Simulation summary

crystal  space group  system  theory  remark  midgap formation energy [eV]
Ag2CdSiS4  Pmn21  P on Si's site, in the growth that favours it most  r2SCAN with HSE06 band edges  further charges may be stable  0.67